DFT results

Crystal	Space group	Theory	Remark	Result
BiCdK₂SbSr	Pmc2₁, no. 26	r2SCAN+rVV10	-	Bi 6p PDOS per atom integrated over occupied states 4.7; barycentre of the filled part of the Bi 6p band referenced to the valence band edge Ev -1.31 eV; Sb 5s PDOS per atom integrated over occupied states 1.8; barycentre of the filled part of the Sb 5s band referenced to the valence band edge Ev -8.51 eV; Sb 5p PDOS per atom integrated over occupied states 4.8; barycentre of the filled part of the Sb 5p band referenced to the valence band edge Ev -1.46 eV
Hf3AlO	Cmcm	r2SCAN	-	interband contribution to ε2 at 3 eV 13; interband contribution to ε2 at 5 eV 7.1
CaIn₈	I4/mmm, no. 139	r2SCAN	elastically unstable	single-crystal elastic constant C11 55.1 GPa; single-crystal elastic constant C12 31.7 GPa; single-crystal elastic constant C13 38.9 GPa; single-crystal elastic constant C33 44.1 GPa; single-crystal elastic constant C44 8.1 GPa; single-crystal elastic constant C66 -2.6 GPa
CaOSiSr₂	P4/mmm, no. 123	r2SCAN	-	magnitude of the Ca quadrupole coupling constant 4.76 MHz; highest-frequency Ca NQR line 1.02 MHz; Vzz(Si) -1.78 ×10²¹ V/m²; electric field gradient asymmetry η at the silicon nucleus 0.00; Vzz(O) 1.52 ×10²¹ V/m²; electric field gradient asymmetry η at the oxygen nucleus 0.00